When Ag2BeSnS4 in I-42m is calculated with PBEsol, with the gap widened to HSE06's, the electronic permittivity with the gap widened to HSE06's is 6.9 and the static permittivity with the gap widened to HSE06's is 10.2.

When Fe3Mn3O16P4 in P-1 is calculated with r2SCAN, the formation energy is -2.14 eV per atom.

When BaS2Sn in P2_1/c is calculated with HSE06, the lattice thermal conductivity in its best direction at 300 K by the Boltzmann equation in HSE06 is 1.81 W/(m K).

When NaPbTl2 in I4/mmm is calculated with Eliashberg theory (on r²SCAN's linear response, with PBEsol's spin-orbit correction), the coherence length without defects in r2SCAN, with any correction for spin-orbit coupling is 153 nm, the product of λ and the phonons' mean square energy is 28.7 meV² and the logarithmic mean energy of the phonons that couple in r2SCAN, with any correction for spin-orbit coupling is 4.0 meV.

When Al4Ca3O9 in Cmm2 is calculated with Meep, on r²SCAN with the gap of HSE06, the wire-grid extinction ratio at 193 nm is 1.5 dB and the wire-grid transmittance at 193 nm is 87 %.

When NaPd2AuSi2 in Imma is calculated with r2SCAN, the volume is 17.1 Å³ per atom.

When NbPd7 in Cmmm is calculated with r2SCAN, the bulk modulus is 195 GPa.

We ran r2SCAN on Pd3Tl2Sb in Cmcm and found that its density is 11.53 g/cm³, its energy above competing phases is 30 meV/atom, its cohesive energy is 3.45 eV/atom and its states at Fermi level is 0.47 per eV per atom.